Simulation summary

Calculations on the gas-phase dissociative ionization e⁻ + TMDSO → (CH3)2SiHOSi(CH3)2⁺ + H + 2 e⁻ (parent molecule: 1,1,3,3-tetramethyldisiloxane) with B2GP-PLYP-D3(BJ)//ωB97X-D3(BJ) (remark: not checked against measurements) yield a reaction threshold energy from thermochemistry at 0 K of 9.72 eV.

Calculations on electron-impact ion-pair formation from gas-phase GeCl2(CO) producing GeCl2⁻ and CO⁺ with CCSD(T)//ωB97X-D3(BJ) (remark: not checked against measurements) yield a reaction threshold energy from thermochemistry at 0 K of 12.66 eV.

With PBE0-D3(BJ)//ωB97X-D3(BJ), we obtain for the gas-phase dissociative electron attachment e⁻ + HfCpBr2 → HfBr2 + Cp⁻ (remark: not checked against measurements) a reaction threshold energy from thermochemistry at 0 K of 3.00 eV.

With B2GP-PLYP-D3(BJ)//ωB97X-D3(BJ), we obtain for the gas-phase dissociative electron attachment e⁻ + Mo(EtCp)(CO)(NO) → Mo(CO)(NO) + EtCp⁻ (remark: not checked against measurements; the double hybrid and the other functionals disagree; a ground state's spin is unsure; spin-contaminated) a reaction threshold energy from thermochemistry at 0 K of 3.96 eV.

With PBE0-D3(BJ)//ωB97X-D3(BJ), we obtain for dissociative electron attachment to gas-phase BCl(NH3) giving B(NH3)⁻ (a weakly bound complex of fragments) + Cl (remark: not checked against measurements) a reaction threshold energy from thermochemistry at 0 K of 1.44 eV.

Calculations on the gas-phase electron-impact dissociative ionization PH(OH) + e⁻ → OH⁺ + PH + 2e⁻ with r2SCAN-D4//ωB97X-D3(BJ) (remark: not checked against measurements) yield a reaction threshold energy from thermochemistry at 0 K of 16.71 eV.

Calculations on the gas-phase dissociative electron attachment e⁻ + Mo(iPrCp)H2 → MoH2⁻ + iPrCp with PBE0-D3(BJ)//ωB97X-D3(BJ) (remark: not checked against measurements) yield a reaction threshold energy from thermochemistry at 0 K of 2.38 eV.

With ωB97M-V//ωB97X-D3(BJ), we obtain for the gas-phase dissociative electron attachment e⁻ + Si(NEtMe)(OMe)2 → Si(NEtMe)(OMe) + OCH3⁻ (remark: not checked against measurements) a reaction threshold energy from thermochemistry at 0 K of 1.12 eV.

Calculations on the gas-phase dissociative ionization e⁻ + Ni(CO)2(PF3) → Ni(CO)2⁺ + PF3 + 2 e⁻ with r2SCAN-D4//ωB97X-D3(BJ) (remark: not checked against measurements; the double hybrid and the other functionals disagree) yield a reaction threshold energy from thermochemistry at 0 K of 9.80 eV.

With B2GP-PLYP-D3(BJ)//ωB97X-D3(BJ), we obtain for the gas-phase dissociative electron attachment e⁻ + SiCl2(NMe2)2 → SiCl2(NMe2) + NMe2⁻ (remark: not checked against measurements) a reaction threshold energy from thermochemistry at 0 K of 3.71 eV.

With ωB97M-V//ωB97X-D3(BJ), we obtain for the gas-phase dissociative ionization e⁻ + Zr(OtBu)4 → Zr(OtBu)3 + OtBu⁺ (rearranged) + 2 e⁻ (remark: not checked against measurements) a reaction threshold energy from thermochemistry at 0 K of 10.87 eV.

Calculations on the gas-phase dissociative ionization e⁻ + SnMeBr3 → SnMeBr2⁺ + Br + 2 e⁻ with ωB97M-V//ωB97X-D3(BJ) (remark: not checked against measurements) yield a reaction threshold energy from thermochemistry at 0 K of 10.71 eV.

Calculations on the gas-phase dissociative ionization e⁻ + 1-C4H8 → C2H5⁺ + C2H3 + 2 e⁻ (parent molecule: 1-butene) with CCSD(T)//ωB97X-D3(BJ) yield a reaction threshold energy from thermochemistry at 0 K of 12.31 eV.

With r2SCAN-D4//ωB97X-D3(BJ), we obtain for the gas-phase dissociative electron attachment e⁻ + HC3N → C2H⁻ + CN (parent molecule: cyanoacetylene) (remark: not checked against measurements) a reaction threshold energy from thermochemistry at 0 K of 3.70 eV.

With PBE0-D3(BJ)//ωB97X-D3(BJ), we obtain for the gas-phase electron-impact dissociative ionization HfH2 + e⁻ → H⁺ + HfH + 2e⁻ (remark: not checked against measurements) a reaction threshold energy from thermochemistry at 0 K of 16.55 eV.

Calculations on the gas-phase dissociative electron attachment e⁻ + AuMe(CNMe) → AuMe + CNMe⁻ (as loosely held pieces) (CNMe: methyl isocyanide) with r2SCAN-D4//ωB97X-D3(BJ) (remark: not checked against measurements) yield a reaction threshold energy from thermochemistry at 0 K of 2.08 eV.

With PBE0-D3(BJ)//ωB97X-D3(BJ), we obtain for the gas-phase DEA reaction CHF2Br + e⁻ → CF2Br + H⁻ (remark: not checked against measurements) a reaction threshold energy from thermochemistry at 0 K of 3.50 eV.

With CCSD(T)//ωB97X-D3(BJ), we obtain for the gas-phase ion-pair formation e⁻ + WO(OH) → WO⁺ + OH⁻ + e⁻ (remark: not checked against measurements) a reaction threshold energy from thermochemistry at 0 K of 10.91 eV.

With ωB97M-V//ωB97X-D3(BJ), we obtain for electron-impact ion-pair formation from gas-phase OsF5 giving OsF4⁺ and F⁻ (remark: not checked against measurements; a ground state's spin is unsure) a reaction threshold energy from thermochemistry at 0 K of 11.10 eV.

Calculations on the gas-phase dissociative ionization e⁻ + MoOCl(NEt2) → MoCl(NEt2) + O⁺ + 2 e⁻ with B2GP-PLYP-D3(BJ)//ωB97X-D3(BJ) (remark: not checked against measurements; a ground state's spin is unsure) yield a reaction threshold energy from thermochemistry at 0 K of 20.40 eV.

Calculations on the gas-phase dissociative ionization e⁻ + i-C3F7 → CF3CCF3 + F⁺ + 2 e⁻ (parent molecule: heptafluoroisopropyl radical) with B2GP-PLYP-D3(BJ)//ωB97X-D3(BJ) (remark: not checked against measurements) yield a reaction threshold energy from thermochemistry at 0 K of 22.44 eV.

Calculations on the gas-phase DEA reaction CH3CF2CH3 + e⁻ → CH3CFCH3 + F⁻ (parent molecule: 2,2-difluoropropane) with B2GP-PLYP-D3(BJ)//ωB97X-D3(BJ) (remark: not checked against measurements) yield a reaction threshold energy from thermochemistry at 0 K of 1.76 eV.

Calculations on the gas-phase dissociative electron attachment e⁻ + Si2H5(NiPr2) → SiH3SiHN(CH(CH3)2)2 + H⁻ (parent molecule: (diisopropylamino)disilane) with B2GP-PLYP-D3(BJ)//ωB97X-D3(BJ) (remark: not checked against measurements) yield a reaction threshold energy from thermochemistry at 0 K of 3.02 eV.

Calculations on the gas-phase dissociative ionization e⁻ + TiCp(NH2)2 → TiCp(NH2)⁺ + NH2 + 2 e⁻ with r2SCAN-D4//ωB97X-D3(BJ) (remark: not checked against measurements) yield a reaction threshold energy from thermochemistry at 0 K of 9.81 eV.

With PBE0-D3(BJ)//ωB97X-D3(BJ), we obtain for the gas-phase dissociative electron attachment e⁻ + ZnCl(dmae) → ZnCl⁻ + dmae (dmae: 2-dimethylaminoethoxo) (remark: not checked against measurements) a reaction threshold energy from thermochemistry at 0 K of 1.91 eV.

With ωB97M-V//ωB97X-D3(BJ), we obtain for the gas-phase dissociative ionization e⁻ + SiMe2(OMe) → SiMe(OMe)⁺ + CH3 + 2 e⁻ (remark: not checked against measurements) a reaction threshold energy from thermochemistry at 0 K of 10.00 eV.

Calculations on the gas-phase dissociative ionization e⁻ + Ni(PF3)2 → Ni(PF3)⁺ + PF3 + 2 e⁻ with ωB97M-V//ωB97X-D3(BJ) (remark: not checked against measurements) yield a reaction threshold energy from thermochemistry at 0 K of 8.55 eV.

Calculations on the gas-phase DEA reaction SnClBr2 + e⁻ → SnBr2 + Cl⁻ with CCSD(T)//ωB97X-D3(BJ) (remark: not checked against measurements) yield a reaction threshold energy from thermochemistry at 0 K of -1.65 eV.

With B2GP-PLYP-D3(BJ)//ωB97X-D3(BJ), we obtain for the gas-phase electron-impact dissociative ionization BiCl2 + e⁻ → Cl⁺ + BiCl + 2e⁻ (remark: not checked against measurements) a reaction threshold energy from thermochemistry at 0 K of 15.60 eV.

Calculations on the dipolar dissociation (DD) channel e⁻ + BO2 → [BO]⁻ + O⁺ + e⁻ (gas phase) with r2SCAN-D4//ωB97X-D3(BJ) (remark: not checked against measurements) yield a reaction threshold energy from thermochemistry at 0 K of 17.17 eV.

With ωB97M-V//ωB97X-D3(BJ), we obtain for the gas-phase dissociative ionization e⁻ + Si(OMe)3(OiPr) → Si(OMe)2(OiPr) + OCH3⁺ (rearranged) + 2 e⁻ (remark: not checked against measurements) a reaction threshold energy from thermochemistry at 0 K of 12.54 eV.

Calculations on electron-impact ion-pair formation from gas-phase SF3Cl giving SF3⁺ and Cl⁻ with B2GP-PLYP-D3(BJ)//ωB97X-D3(BJ) (remark: not checked against measurements) yield a reaction threshold energy from thermochemistry at 0 K of 7.09 eV.